## Al substituting for Ti at the coincidence interface of C54 TiSi2(001) with two sheets of graphene, one solute atom per 0.59 nm², matched at 1:4 surface cells, rotated by 0.1°, graphene strained by -2.8% and -3.4%, with a the shortest axis and c the longest
RPBE+D4 results
remark: the same calculation in r2SCAN missed its lab check; an idealized interface, with no sites tried inside the graphene
free-surface minus interface segregation energy per solute atom (Rice-Wang, negative = embrittling), with the solute on the TiSi2 fracture surface: -0.18 eV

## reaction Mo(N(CH3)2)2* → Mo(CH3NCH2)(N(CH3)2)* + H* on Si-terminated hexagonal MoSi2(10-11)
harmonic transition-state theory on r2SCAN+rVV10//rev-vdW-DF2 results
remark: the same calculation in rev-vdW-DF2 missed its lab check on barriers; the barrier may be too low, as DFT didn't follow the whole path
log10 of the forward rate constant in s⁻¹ at 200 °C: 5.4
log10 of the forward rate constant in s⁻¹ at 300 °C: 6.7
log10 of the forward rate constant in s⁻¹ at 400 °C: 7.7
log10 of the reverse rate constant in s⁻¹ at 300 °C, per site at unit coverages: 4.5

## bare Ru(0001), reaction Ru(tmm)(CO)3 → C7H5O3Ru* + H* (by C-H scission; Ru(tmm)(CO)3 = tricarbonyl(trimethylenemethane)ruthenium) at a full inhibitor layer of pivalic acid (bound by tBuCOOH → C5H9O2* + ½ H2; 3.8 per nm²), 1.57 nm² cell
optB88-vdW//r2SCAN+rVV10 results
remark: not checked against measurements; the inhibitors move aside, over an unknown barrier
reaction energy with the products still adsorbed, referenced to the separated reactants: 0.32 eV

## GeCl4 + SiH3N(CH3)2 → GeCl3N(CH3)2 + SiH3Cl (gas-phase ligand exchange)
ωB97X-D3(BJ) results
length of the reacting Ge–Cl bond in the first reactant: 2.11 angstrom
MBO of the reacting Ge–Cl bond in reactant 1: 1.12
first reactant's Hirshfeld charge on germanium: 0.42 e
R_Si–N (reacting bond in reactant 2): 1.72 angstrom
Mayer bond order of the second reactant's reacting silicon–nitrogen bond: 1.11
Si Hirshfeld charge (reactant 2): 0.34 e

## hydroxylated ZrO2 (monoclinic) (-111), 4.5 bridging OH/nm^2, reaction O-H* + ZrCp(NMe2)3 → O-Zr(NMe2)3* + CpH (first ligand exchange), 1.33 nm² slab cell
r2SCAN+rVV10 results
remark: the saddle covers only a later part of the step
transition-state Bader charge of the reacting H atom: 0.47 e
transition-state Bader charge of the reacting Zr atom: 2.46 e

## amorphous In-Ga-Zn-O (In:Ga:Zn = 3:1:1), In atom (with a share of the trapped electrons; neighbours O at 2.14, 2.17, 2.20 and 2.34 Å; nearest metal Ga at 2.73 Å; 1.45 Å from the defect) at an O vacancy (charge 0; the missing O was bonded to 2 In, 1 Ga and 1 Zn; nearest metals In at 1.4 Å, Ga at 1.7 Å, Zn at 2.5 Å, In at 2.5 Å and In at 3.7 Å)
DFT (r2SCAN) results
remark: such values missed their lab check, which had only other elements; a learned potential made the glass
C_Q (e²qQ/h) of ¹¹⁵In: -155 MHz
η (EFG): 0.38

## (01-12) GaF3 at the fivefold site, reaction Ga* + 3 F* + SiCl4(g) → Ga vacancy + GaF2Cl(g) + SiFCl3(g) at a top Ga atom (originally bonded to 5 F), lateral cell area of 2.01 nm²
RPBE//r2SCAN+rVV10 results
remark: r2SCAN+rVV10 missed its lab check on which materials etch
energy of the overall reaction per atom removed: 1.42 eV

## amorphous HfO2 with 6.7 OH/nm², HfCl4 adsorbed on a full inhibitor layer of (dimethylamino)trimethylsilane (bound by SiMe3(NMe2) + H* → SiC3H9* + C2H7N; 2.5 per nm²), less one molecule per cell,, surface cell area 1.19 nm², p = 10 Pa
transition-state theory on rev-vdW-DF2//r2SCAN+rVV10 results
remark: not checked against measurements; one patch of a glass that a learned potential made; with estimated vibrations
base-10 logarithm of the equilibrium fractional coverage of the intact adsorbate at 250 °C, without reactions: 0.0

## clean TiN(100) surface, reaction Mo(cht)(CO)3 → Mo(cht)(CO)2* + CO* (Mo(cht)(CO)3 = tricarbonyl(cycloheptatriene)molybdenum) at a full inhibitor layer of butanethiol (bound by BuSH → C4H9S* + ½ H2; 5.6 per nm²), less one molecule per cell,, lateral cell area: 1.78 nm²
optB88-vdW//r2SCAN+rVV10 results
remark: not checked against measurements; from a constrained structure, not a true saddle; the reference layer relaxed to a lower form
TS energy relative to separated reactants: 3.60 eV
activation energy Ea referenced to the adsorbed state: 4.34 eV
TS energy on the inhibited surface relative to that on the uninhibited surface, each at its best site: 4.45 eV

## non-crystalline InGaZnO4 formed by cooling at 270 kelvin per picosecond, O atom (neighbours Ga at 1.87 Å (which has 4 O), Ga at 1.88 Å (4 O), In at 2.13 Å (4 O)), pristine, quenched model 1
LAK ΔSCF on r2SCAN geometries results
remark: not checked against measurements; a learned potential made the glass
O 1s chemical shift in binding energy, referenced to the average of all O sites in the defect-free film: 0.81 eV

## elementary step CH3C(O)CHC(O)CH2O* + O* → CH3C(O)CHC(O)CHO* + OH* on Cu(111)
optB88-vdW//rev-vdW-DF2 results
remark: not checked against measurements
reaction energy at infinite separation of the adsorbed species: -0.09 eV

## the reaction O2* → 2 O* on Rh(111)
r2SCAN+rVV10//rev-vdW-DF2 results
remark: the same calculation in rev-vdW-DF2 missed its lab check; the slab's lower magnetic state isn't used
activation energy from the adsorbed reactant: 0.15 eV
apparent activation barrier, referenced to the gas-phase reactant: -1.56 eV

## an O vacancy in amorphous In-Zn oxide (In:Zn = 1:5), 150-atom sample no. 3
DD-PBE0 + transition-state theory with r2SCAN prefactors results
remark: a learned potential made the glass; not checked against measurements; corrected for the glass's own relaxation; a lower path may be missing
activation energy of the defect diffusion coefficient, charge +2, 100–400 °C: 1.17 eV
log10 of the diffusion pre-exponential factor D0 in cm²/s, charge state +2, 100 to 400 °C: -1.4

## Cu substituting for one Ru atom at a depth of 4.3 Å in Al-terminated RuAl(100)
rev-vdW-DF2 results
signed vertical distance of Cu above the clean slab's top atoms: -4.30 angstrom
distance of Cu from the ideal lattice position: 0.00 angstrom
closest copper–aluminum contact distance: 2.64 angstrom
closest copper–ruthenium contact distance: 2.93 angstrom
Bader effective charge of Cu: -0.69 e
maximal displacement magnitude among host atoms: 0.10 angstrom

## monoclinic ZrO2 of space group P21/c doped with Gd (6.25% of cation sites) and Si (3.12% of cation sites), compensated by vacancies on 1.56% of O sites, zero external stress, random alloy modelled by one Zr29Gd2SiO63 SQS
hybrid DFT (HSE06) results
remark: not checked against measurements
shortest lattice parameter of the pseudocubic cell: 5.177 angstrom
second-longest pseudocubic lattice parameter: 5.194 angstrom
largest of the three pseudocubic cell lengths: 5.363 angstrom

## hydroxylated MgO(111), with 13.1 bridging OH per nm², Cl atom (bonded to Si; one of 2 alike) of intact adsorbed SiCl4, coverage 1.09 per nm²
r2SCAN ΔSCF on r2SCAN+rVV10 geometries results
remark: its lab check passed, but had no case like this; a bond of the surface opens
Cl 2p3/2 BE (vs. E_vac of the adsorbate-free surface, one-point calibration to experiment): 202.28 eV

## body-centered cubic W(100) with one adsorbed F atom in each surface cell, slab supercell with a 161 Å² surface area per side
PBEsol + SOC + Boltzmann transport results
remark: the same calculation in r2SCAN missed its lab check; the bare face reconstructs in this cell
surface diffuseness 1 − p (0 = fully specular): 0.538
excess resistivity × film thickness per surface, thick-film limit: 10.87 μΩ cm nm
per-defect diffuse scattering cross section: 18.5 Å²
defect contribution to resistivity times film thickness, relative to the clean surface and normalized to 1 defect/nm²: 3.74 μΩ cm nm

## gas-phase formation of Pt(SiH3)(CH3)(CO)2 and CH4 from Pt(CH3)2(CO)2 and SiH4 by silylation
r2SCAN-D4//ωB97X-D3(BJ) results
remark: not checked against measurements
enthalpy of the singlet transition state for step 1 of 2 relative to the separated reactants at 298 K: 79.9 kJ mol⁻¹

## MoCl5 on clean RuO2(110), adsorbed as the whole molecule, 0.85 per square nanometre
r2SCAN+rVV10 results
remark: the slab's magnetism is unchecked; the slab's magnetism is probably much exaggerated; at best metastable, as a reacted form is lower in r2SCAN+rVV10
shortest adsorbate–surface Cl–Ru distance: 2.40 angstrom
largest adsorption-induced change in Mo-Cl bond length: 0.296 angstrom

## electron-impact fragmentation of Fe(CO)2(NO) gas into the anion Fe(CO)(NO)⁻ and the cation CO⁺
r2SCAN-D4//ωB97X-D3(BJ) results
remark: not checked against measurements
Eth (thermochemical, 0 K): 14.53 eV

## Sc-doped polar orthorhombic Hf0.5Zr0.5O2 (Pca2₁) with Sc on 6.25% of cation sites and charge-compensating vacancies on 1.56% of O sites, uniform cation-plane-crossing switching path through Pbcm (oxygen crosses), (111) film, ε_biax = +3%, one quasirandom Hf15Zr15Sc2O63 cell
HSE06 on r2SCAN+rVV10 geometries results
remark: not checked against measurements
activation barrier for ferroelectric switching: 194.4 meV per formula unit

## the gas-phase dissociation SnMe3(dmae)⁺ → SnMe3⁺ + dmae, dmae: 2-dimethylaminoethoxo
ωB97M-V//ωB97X-D3(BJ) results
remark: not checked against measurements
dissociation energy at 0 K: 2.73 eV

## pristine Co(0001), Cl atom (in ClSi; bonded to Si) of reacted Si2Cl6 (split into Cl3Si2 (on Co) and 3 × Cl (on Co)), θ = 1.19 nm⁻²
r2SCAN ΔSCF on r2SCAN+rVV10 geometries results
remark: its lab check passed, but had no case like this; other products may be lower
Cl 2p3/2 core-electron binding energy (CEBE) from EF on a scale anchored to one measured line: 199.15 eV

## pristine Mo(110), surface Mo atom (bonded to 10 Mo, and to Cl and Hf of the adsorbate; 0.1 Å above the adsorbate-free surface's top heavy atom; one of 3 alike) beside the adsorbed product of the step HfCl4 → HfCl3* + Cl*, θ = 0.89 nm⁻²
r2SCAN+rVV10 results
remark: the product may have lower forms
minimum Mo–Mo bond length: 2.67 angstrom
longest Mo–Mo bond: 3.21 angstrom
Mo–Cl bond length to the adsorbate: 2.57 angstrom
Mo–Hf bond length to the adsorbate: 3.05 angstrom